Computed values

Formula  Space group  System  Functional  Remark  Result  experiment
Ca2SbN3  C2/c  -  r²SCAN  -  highest zone-centre vibration of the computed cell 661.3 cm⁻¹  -
KErPo2  P63/mmc  -  HSE  -  largest spin moment on one atom 3.017 μB  -
CaCdSn3O8  Cm  -  GGA-PBEsol  -  volume 14 Å³ per atom  -
RbScC2S2O4  P-1  -  GGA-PBEsol  -  static dielectric constant 9  -
MgZn4SeTe4  Imm2  -  PET-MAD-S 1.6+D3(BJ) (machine-learned potential)  -  formation energy -0.7 eV per atom  -
ZrTiPd  Cmcm  -  LDA (VWN)  doubtful: it includes the strain energy of another functional's geometry  energy of mixing from Zr2Pd and Ti2Pd in the I4/mmm structure 41.91 meV/atom  -
Ni4SiAs3  P-6m2  -  GGA-PBEsol  -  formation energy -0.4 eV per atom  -
CaPdAlSi2  I-4m2  -  HSE  -  lowest optical phonon at the zone centre (negative if imaginary) 91.76 cm⁻¹  -
ZnP2  P63/mmc  -  HSE  -  lowest optical phonon at the zone centre (negative if imaginary) 53.59 cm⁻¹  -
L12 CrPt3  -  +0.75% biaxial strain in the (110) plane  v2-sregTM  -  density of states within about 0.2 eV of the Fermi level 1.206 states/eV per atom; mean Fermi velocity 2.856 10⁵ m/s; spin polarisation near the Fermi level 51.64 %; largest spin moment on one atom 2.844 μB  unstrained CrPt3 (Pm-3m): ordered moment 2.22 μB (for Cr, 300 K, ordered alloy)
MoSi4C5  P3m1  -  GGA-PBEsol  -  bulk modulus 222 GPa  -
Cs2PdH2  I4/mmm  -  GGA-PBEsol  -  electron effective mass 0.35 electron masses  -